Simulation summary

compound & case & functional & remark & average S–Ni ICOHP of added S atoms bonded to 1 Ni and 2 Si [eV] & mean S–Ni BO from ICOBI for added S bound to 1 Ni and 2 Si & average ICOHP per S–Si bond, added S bound to 1 Ni and 2 Si [eV] & mean ICOBI bond order per S–Si bond for added S bonded to 1 Ni and 2 Si \\
\hline
S/NiSi(010) (coverage 7.1 atoms nm⁻², clean starting surface, Pnma cell with b shortest) & surface area of 1.13 nm² per cell & r²SCAN+rVV10 & a rebuilt layer, which a real surface needn't reach; from a provisional projection; the starting surface has a lower form & -1.88 & 0.31 & -5.08 & 0.72 \\